Calculated properties

AM05 predicts that WAl₃ [Pmm2, no. 25] has an average DOS within approximately ±0.4 eV of the Fermi level of 0.345 states/eV per atom. r²SCAN predicts that a neutral Mn vacancy defect in MnTi₂O₄ [I4₁/amd, no. 141] (cell size N_atoms = 28) has an average DOS within approximately ±0.4 eV of the Fermi level of 0.467 states/eV per atom, a spin polarization around the Fermi energy of 23.03 %, a net spin magnetic moment per cell of 18.44 μB and a largest on-site spin moment of 4.391 μB. r²SCAN predicts that Y incorporated on the La sublattice in LaZnAl [P4/nmm, no. 129] (12.5% Y doping) has an average DOS within approximately ±0.4 eV of the Fermi level of 0.708 states/eV per atom. MS-B86bl gives CrIr3 [Pm-3m] an average DOS within approximately ±0.4 eV of the Fermi level of 0.691 states/eV per atom, a spin polarization around the Fermi energy of 32.14 % and a largest on-site spin moment of 2.037 μB. SOGGA gives Ge substituting for Ta in Ta2Co [I4/mcm] (1 in 16) an average DOS within approximately ±0.4 eV of the Fermi level of 0.931 states/eV per atom. GGA-PBEsol gives a neutral Cu vacancy defect in Cu₂AsO₄ [I4₁/amd, no. 141] (cell size N_atoms = 28) an average DOS within approximately ±0.4 eV of the Fermi level of 0.278 states/eV per atom, a spin polarization around the Fermi energy of -46.32 %, a net spin magnetic moment per cell of 4.952 μB and a largest on-site spin moment of 0.491 μB. BEEF-vdW gives Pt incorporated on the Pd sublattice (site 2 of 3) in IrPd₅ [P-6m2, no. 187] (substitution level 1/45) an average DOS within approximately ±0.4 eV of the Fermi level of 1.754 states/eV per atom. MS2 predicts that Nb18SeS17 [R3m] has an average DOS within approximately ±0.4 eV of the Fermi level of 0.598 states/eV per atom. GGA-PBEsol predicts that LiYMo3O8 [P3m1] has an average DOS within approximately ±0.4 eV of the Fermi level of 0.008 states/eV per atom. HSE predicts that Ti incorporated on the Sc sublattice in ScHf₂Pt₂ [P4/mbm, no. 127] (substitution level 1/6) has an average DOS within approximately ±0.4 eV of the Fermi level of 0.644 states/eV per atom. BEEF-vdW predicts that a neutral Sc interstitial in Sc6PtTe2 [P31m] (27-atom cell) has an average DOS within approximately ±0.4 eV of the Fermi level of 1.024 states/eV per atom. SG4 predicts that Cu incorporated on the Ga sublattice in BaAu₂GaGe [Cmme, no. 67] (substitution level 1/6) has an average DOS within approximately ±0.4 eV of the Fermi level of 0.509 states/eV per atom.